First-principles data

When cubic O7 Ti1 V2 (Pa-3, cubic) is calculated with r2SCAN, the E_above_hull is 0.0 meV/atom, the cohesive energy Ec is 6.14 eV atom⁻¹ and the crystallographic density Dx is 2.77 g/cm3.

When electrons in ScSbO4 (Cmmm) is calculated with r2SCAN+SOC, the thermopower at 900 K for a doping level of 1e+18 cm⁻³ is -518 uV/K, the thermopower at 900 K for a doping level of 1e+19 cm⁻³ is -322 uV/K and the thermopower at 900 K for a doping level of 1e+20 cm⁻³ is -146 uV/K.

When trigonal Ga3 Pt2 (P-3m1, trigonal) is calculated with r2SCAN, the percent expansion of the a axis for 1% volume expansion is 0.38 and the percentage change in lattice constant c for a volume change of 1% is 0.23.

We ran r2SCAN+rVV10 on BaSm2S4 (Pnma) (remark: without LO-TO splitting) and found that its maximum zone-center phonon frequency (no LO-TO splitting) is 325 cm^-1.

When hole-type charge carriers in monoclinic Ag2 Cd1 S2 Se2 Si1 (C2, monoclinic) is calculated with HSE06+SOC, the thermopower at 600 K for a doping level of 1e+18 cm⁻³ is 663 uV/K, the thermopower at 600 K for a doping level of 1e+19 cm⁻³ is 465 uV/K, the thermopower at 600 K for a doping level of 1e+20 cm⁻³ is 272 uV/K and the thermopower at 600 K for a doping level of 1e+21 cm⁻³ is 114 uV/K.

When CaC6 (R-3m) is calculated with r2SCAN, the plasma frequency along the a axis is 7.1 eV and the c-axis plasma frequency is 3.4 eV.

When Sr2Bi2O2Se3 (C2/m) (at 300 K) is calculated with r2SCAN, the frequency at which the normalised accumulated lattice thermal conductivity reaches 50% is 42 cm^-1 and the frequency at which the normalised accumulated lattice thermal conductivity reaches 90% is 318 cm^-1.

We ran r2SCAN+SOC on trigonal Al2 Ca1 Ge2 (P-3m1, trigonal) (remark: The undoped crystal's own electrons and holes change the coefficient by 10 μV/K or more up to 10²⁰ per cm³ at 300 K, up to 10²⁰ at 600 K and up to 10²⁰ at 900 K, and the second set's often at heavier doping and lower temperature too. Those values, of which some even have their sign reversed, hang on the overlap, and on giving electrons and holes the same relaxation time. r2SCAN can close a real gap. HSE06 gives these bands no gap) and found that its undoped thermopower S at room temperature with relaxation time inversely proportional to the DOS is -26 uV/K, its undoped thermopower S at 600 K with relaxation time inversely proportional to the DOS is -33 uV/K and its undoped thermopower S at 900 K with relaxation time inversely proportional to the DOS is -40 uV/K.